r2SCAN+rVV10 run on C7H7MgNO6 in C2/c finished: ratio of bulk modulus to shear modulus = 1.67, vl = 5.70 km s⁻¹, S-wave velocity VS = 3.29 km s⁻¹, average sound speed v_avg = 3.65 km s⁻¹, Debye temperature (ΘD) = 520 K, minimum phonon thermal conductivity = 1.6 W/m·K
r²SCAN run on YMn2B6 in Immm (remark: metallic, and in good metals electrons carry most of the heat) finished: ratio of bulk modulus to shear modulus = 1.16, vl = 9.13 km s⁻¹, S-wave velocity VS = 5.79 km s⁻¹, average sound speed v_avg = 6.37 km s⁻¹, Debye temperature (ΘD) = 907 K, minimum phonon thermal conductivity = 2.6 W/m·K
r²SCAN run on Sc2TiPt9 in P4/mmm, no. 123 (remark: metallic, and in good metals electrons carry most of the heat) finished: ratio of bulk modulus to shear modulus = 2.23, vl = 4.68 km s⁻¹, S-wave velocity VS = 2.48 km s⁻¹, average sound speed v_avg = 2.77 km s⁻¹, Debye temperature (ΘD) = 331 K, minimum phonon thermal conductivity = 0.86 W/m·K
r2SCAN+rVV10 run on C8H10BLiO10 in P-1, no. 2 finished: ratio of bulk modulus to shear modulus = 2.13, vl = 3.50 km s⁻¹, S-wave velocity VS = 1.88 km s⁻¹, average sound speed v_avg = 2.10 km s⁻¹, Debye temperature (ΘD) = 294 K, minimum phonon thermal conductivity = 0.90 W/m·K
r²SCAN run on Y3PtSi3 in C2/m, no. 12 (remark: metallic, and in good metals electrons carry most of the heat) finished: ratio of bulk modulus to shear modulus = 1.56, vl = 5.55 km s⁻¹, S-wave velocity VS = 3.27 km s⁻¹, average sound speed v_avg = 3.62 km s⁻¹, Debye temperature (ΘD) = 394 K, minimum phonon thermal conductivity = 0.90 W/m·K
r2SCAN+rVV10 run on NiAuBi3 in P2_1/m, no. 11 (remark: metallic, and in good metals electrons carry most of the heat) finished: ratio of bulk modulus to shear modulus = 3.27, vl = 2.64 km s⁻¹, S-wave velocity VS = 1.23 km s⁻¹, average sound speed v_avg = 1.39 km s⁻¹, Debye temperature (ΘD) = 142 K, minimum phonon thermal conductivity = 0.34 W/m·K
r²SCAN run on YCoRuB2 in I-4m2, no. 119 (remark: metallic, and in good metals electrons carry most of the heat) finished: ratio of bulk modulus to shear modulus = 1.56, vl = 6.03 km s⁻¹, S-wave velocity VS = 3.54 km s⁻¹, average sound speed v_avg = 3.93 km s⁻¹, Debye temperature (ΘD) = 496 K, minimum phonon thermal conductivity = 1.3 W/m·K
r²SCAN run on Ti2TaNb3 in P-1 (remark: metallic, and in good metals electrons carry most of the heat) finished: ratio of bulk modulus to shear modulus = 4.05, vl = 4.87 km s⁻¹, S-wave velocity VS = 2.10 km s⁻¹, average sound speed v_avg = 2.37 km s⁻¹, Debye temperature (ΘD) = 271 K, minimum phonon thermal conductivity = 0.74 W/m·K